Task: estimate the PBE+D3(BJ) result for SnGeSi6O16 (space group C2) (+2% biaxial strain in the (010) plane) (remark: doubtful).
Answer: harmonic mean of the directional hole effective masses 2.886 m₀

Q: What does PBEsol give for Hf2SnGeO8 (space group Cmmm) (-1.5% biaxial strain in the (010) plane)?
A: The harmonic mean of the directional hole effective masses is 1.710 m₀, the strain energy is 10.89 meV atom⁻¹ and the mean biaxial stress (tension positive) is -9.956 GPa.

Q: What does PBEsol give for ScAgZr2O6 (space group I-42m) (remark: doubtful)?
A: The harmonic mean of the directional hole effective masses is 1.570 m₀.

Task: estimate the PBE result for an atomically thin sheet of indium monoselenide (uniaxially strained by +4% along a shortest lattice vector).
Answer: harmonic mean of the directional hole effective masses 0.732 m₀, strain energy 6.818 meV atom⁻¹ and in-plane uniaxial stress (+ tensile, − compressive) 0.961 N/m